Simulation summary

WSnS$_3$Se (P3m1, no. 156) (+2% (0001) biaxial strain) was studied in PBE+D3(BJ), where its strain energy equals 10.91 meV/atom and its average in-plane stress (tensile positive) equals 4.318 GPa.
Within MEAM (force field), NiFe (Cm) (-2% biaxial strain in the (001) plane) is found to have a strain energy of 7.165 meV/atom and an average in-plane stress (tensile positive) of -5.029 GPa.
ordered Sc$_{0.5}$Al$_{0.5}$N (R-3m, no. 166) (-1% (10-10) biaxial strain) was studied in MACE-MPA-0 (machine-learned potential), where its strain energy equals 3.164 meV/atom and its average in-plane stress (tensile positive) equals -5.167 GPa.
AlGa$_5$P$_6$ (P3m1, no. 156) (+0.5% (0001) biaxial strain) was studied in PET-OMat-S (machine-learned potential), where its strain energy equals 0.667 meV/atom and its average in-plane stress (tensile positive) equals 0.972 GPa.
ordered NiSi$_{0.25}$Ge$_{0.75}$ (Pm, no. 6) (+2.4% [001]/[100] shear strain) was studied in PET-OMat-S (machine-learned potential), where its strain energy equals 2.426 meV/atom and its shear stress τ equals 2.459 GPa.
ordered Ga$_{0.5}$Al$_{0.5}$N (P3m1, no. 156) (+0.5% (0001) biaxial strain) was studied in PW91 (remark: doubtful: it includes the strain energy of another functional's geometry), where its strain energy equals -3.910 meV/atom.
Within r²SCAN, Mg$_3$SbBi (P3m1, no. 156) (-1.6% (0001) biaxial strain) is found to have a strain energy of 4.635 meV/atom and an average in-plane stress (tensile positive) of -1.770 GPa.
Within PBE, LaKO$_2$ (R-3m, no. 166) (+2.4% (10-10) biaxial strain) is found to have a strain energy of 8.517 meV/atom and an average in-plane stress (tensile positive) of 2.826 GPa.
A nanosheet of MoSSe (ε$_{biax}$ = +1.5% in plane) was studied in r²SCAN, where its strain energy equals 6.276 meV/atom and its average in-plane stress σ$_{2D}$ (+ tensile, − compressive) equals 2.268 N/m.
Within PET-MAD-S 1.6 (machine-learned potential), GaAlO3 (R3c) (-0.5% biaxial strain in the (0001) plane) is found to have a strain energy of 0.741 meV/atom and an average in-plane stress (tensile positive) of -2.693 GPa.
TiHfPbSrO$_6$ (I-4, no. 82) (+1% (100) biaxial strain) was studied in PBE, where its strain energy equals 1.931 meV/atom and its average in-plane stress (tensile positive) equals 2.132 GPa.
Within SevenNet-l3i5 (machine-learned potential), a nanosheet of ZrHfSiGeTe$_8$ (uniaxial Δa/a$_0$ = -1%, with a the shortest lattice vector) is found to have a strain energy of 0.431 meV/atom and a σ$_{2D}$ (uniaxial, tensile positive) of -0.371 N/m.
monoclinic YLiO$_2$ (+1.2% (001) biaxial strain) was studied in PBE, where its strain energy equals 1.748 meV/atom and its average in-plane stress (tensile positive) equals 1.966 GPa.
Within PET-OMat-S+D3(BJ) (machine-learned potential), alpha-MnSO$_4$ ((100) in-plane biaxial strain of +1.5%, no out-of-plane cell relaxation) is found to have a strain energy of 2.058 meV/atom and an average in-plane stress (tensile positive) of 1.769 GPa.
PbSnSSe (R3m) (+0.8% biaxial strain in the (0001) plane) was studied in PBEsol, where its strain energy equals 0.737 meV/atom and its average in-plane stress (tensile positive) equals 0.623 GPa.
Ni$_2$CoHfSi$_4$ (Pm, no. 6) (under uniaxial strain of +0.8% in the [100] direction) was studied in SevenNet-l3i5 (machine-learned potential), where its strain energy equals 0.491 meV/atom and its tension-positive uniaxial stress equals 1.426 GPa.
Within PET-MAD-S 1.6 (machine-learned potential), Al$_5$CuAg$_4$ (P-6m2, no. 187) (under uniaxial strain of -2.25% in the [0001] direction) is found to have a strain energy of 2.931 meV/atom and a tension-positive uniaxial stress of -2.610 GPa.
BiSnAu$_{10}$ (C2, no. 5) (+1.6% axial strain along [100] at fixed cross-section) was studied in MACE-MPA-0 (machine-learned potential), where its strain energy equals 1.856 meV/atom and its tension-positive uniaxial stress equals 1.834 GPa.
Sr2ScNbO6 (Amm2) (+3% biaxial strain in the (010) plane) was studied in MACE-MPA-0 (machine-learned potential), where its strain energy equals 17.61 meV/atom and its average in-plane stress (tensile positive) equals 6.296 GPa.
Within MACE-MPA-0 (machine-learned potential), ordered Hf$_{0.5}$Ti$_{0.5}$Si$_2$ (Amm2, no. 38) (-2.4% (010) biaxial strain) is found to have a strain energy of 17.00 meV/atom and an average in-plane stress (tensile positive) of -7.625 GPa.
Within PET-OMat-S (machine-learned potential), CeOTe (P3m1, no. 156) (+1.6% (11-20) biaxial strain) is found to have a strain energy of 1.621 meV/atom and an average in-plane stress (tensile positive) of 0.597 GPa.
Within PET-OMat-S (machine-learned potential), Zn$_6$AuNi$_5$ (Pmmm, no. 47) (+1% axial strain along [100] at fixed cross-section) is found to have a strain energy of 0.652 meV/atom and a tension-positive uniaxial stress of 1.635 GPa.
ordered Ba0.5Ca0.5TiO3 (Pmm2, orthorhombic) ([010] axis strained uniaxially by +3%) was studied in MACE-MPA-0 (machine-learned potential), where its strain energy equals 3.971 meV/atom and its tension-positive uniaxial stress equals 3.848 GPa.
Within Stillinger-Weber (force field), a nanosheet of Mo$_2$WS$_6$ (ε$_{biax}$ = +2.4% in plane) is found to have a strain energy of 13.38 meV/atom and an average in-plane stress σ$_{2D}$ (+ tensile, − compressive) of 2.984 N/m.
Within SevenNet-0+D3(BJ) (machine-learned potential), MoWSe$_2$Te$_2$ (P-6m2, no. 187) (-1.5% (0001) biaxial strain) is found to have a strain energy of 5.768 meV/atom and an average in-plane stress (tensile positive) of -2.819 GPa.
Ni$_3$Pd$_2$Co$_3$ (Pm, no. 6) (+1% (001) biaxial strain) was studied in EAM (force field), where its strain energy equals 2.201 meV/atom and its average in-plane stress (tensile positive) equals 2.823 GPa.
Within PBEsol, a nanosheet of Bi$_2$Sb$_2$SeTe$_5$ (uniaxial Δa/a$_0$ = +3%, with a the shortest lattice vector) is found to have a strain energy of 4.647 meV/atom and a σ$_{2D}$ (uniaxial, tensile positive) of 1.636 N/m.
Within PBEsol, a nanosheet of Ge$_2$PBr (ε$_{biax}$ = -1% in plane) is found to have a strain energy of 1.184 meV/atom and an average in-plane stress σ$_{2D}$ (+ tensile, − compressive) of -0.924 N/m.
Ti$_2$CaSrO$_6$ (P4mm, no. 99) (+3.6% (001) biaxial strain) was studied in MACE-MPA-0 (machine-learned potential), where its strain energy equals 26.42 meV/atom and its average in-plane stress (tensile positive) equals 9.591 GPa.
ZnSiO$_3$ (C2/m, no. 12) (under uniaxial strain of +2% in the [010] direction) was studied in MACE-MPA-0 (machine-learned potential), where its strain energy equals 3.158 meV/atom and its tension-positive uniaxial stress equals 4.980 GPa.
Zn$_3$Ni$_{10}$Si$_3$ (Amm2, no. 38) ((010) in-plane biaxial strain of +1.5%, no out-of-plane cell relaxation) was studied in MACE-MPA-0 (machine-learned potential), where its strain energy equals 5.226 meV/atom and its average in-plane stress (tensile positive) equals 4.703 GPa.
Within GFN1-xTB (tight binding), Al$_2$InP$_3$ (Pmm2, no. 25) ((010) in-plane biaxial strain of -3.6%, no out-of-plane cell relaxation) is found to have a strain energy of 32.58 meV/atom and an average in-plane stress (tensile positive) of -6.821 GPa.